C1 Ge1 Si1 Sn1 (R3m), (11-20) slab, t_film = 7.5 Å by GGA-PBE → surface energy 1.04 J/m²
Hf3 N6 Ti2 Zr1 (P-1), neutral titanium on the hafnium site (Ti_{Hf}) (site 1 of 2), 24 atoms per supercell by r²SCAN → mean outward shift of the defect site's first shell of neighbours -0.024 Å, largest shift of a host atom 0.052 Å